Calculated properties

Si, S–vacancy pair (v_{Si}–S_{Si}), charge +1, spin 1/2, about Cs symmetry, nucleus: Si with 4 Si at 2.35 to 2.36 Å, 3.83 Å from the atom with the most spin, mean of 2 alike by PBEsol on HSE06 geometries -> net spin on the atom (in its Voronoi cell) 0.035 electrons
4H-SiC, O–O complex (O_{i}–O_{C}), 4H polytype, charge +1, spin 1/2, on the hexagonal site of C, about Cs symmetry, nucleus: Si with 4 C at 1.87 to 1.89 Å, 2.98 Å from the atom with the most spin by r²SCAN on HSE06 geometries (remark: this charge is never the stable one) -> net spin on the atom (in its Voronoi cell) 0.029 electrons
HfO2 [Pca21], Al substitutional on Hf (Al_{Hf}), charge +1, spin 1, about C1 symmetry, nucleus: Hf with 7 O at 2.08 to 2.22 Å, 2.16 Å from the atom with the most spin by DD-PBE0 on HSE06 geometries (remark: a lower, rearranged state exists; the electron may be partly the host's own) -> net spin on the atom (in its Voronoi cell) -0.012 electrons